Calculated properties

When RuMoS5 [I4mm, no. 107] is calculated with PET-OMat-S (machine-learned potential), the ΔH_f is 0.13 eV per atom.

When AgInSe2 [R3m] is calculated with GGA-PBEsol, the ΔH_f is -0.31 eV per atom. In experiments on AgInSe2 (I-42d), the formation enthalpy is -241.8 kJ/mol.

We ran WC on CsRbSnCl6 [F-43m, no. 216] (remark: doubtful: it includes the strain energy of another functional's geometry) and found that its ΔH_f is -1.55 eV per atom.

When ordered Sn0.5Ge0.25Si0.25O2 [Cmm2, no. 35] is calculated with rSCAN (remark: doubtful: it includes the strain energy of another functional's geometry), the ΔH_f is -2.04 eV per atom.

When ordered WS0.5SeTe0.5 [P3m1, no. 156] (P3m1 atomic arrangement with 5% mixed pairs) is calculated with r2SCAN+D3(BJ), the ΔH_f is -0.53 eV per atom.

When Cd3Se2Te [P-3m1, no. 164] is calculated with MS2 (remark: doubtful: it includes the strain energy of another functional's geometry), the ΔH_f is -0.40 eV per atom.

We ran GGA-PBEsol on Ba2OTe [R-3m, no. 166] (remark: doubtful: it includes the strain energy of another functional's geometry) and found that its ΔH_f is -1.95 eV per atom.

When Mg2Hg2SeTe3 [Pmm2] is calculated with PW91 (remark: doubtful: it includes the strain energy of another functional's geometry), the ΔH_f is -0.59 eV per atom.

We ran GGA-PBE on Ta2O5 [Cmmm] (started as P2/m) (remark: doubtful: it includes the strain energy of another functional's geometry) and found that its ΔH_f is -2.79 eV per atom. When Ta2O5 (β, orthorhombic) is measured, the formation enthalpy is -2045.3 kJ/mol, or -3.0283 eV/atom.

When SnGeSiN4 [Cm, no. 8] is calculated with PET-OMAD-S (machine-learned potential), the ΔH_f is -0.26 eV per atom.

When SrCuF3 [P2/m, no. 10] is calculated with GGA-PBE, the ΔH_f is -2.62 eV per atom.

We ran GGA-PBEsol on Al2B3N5 [Cm, no. 8] and found that its ΔH_f is -1.14 eV per atom.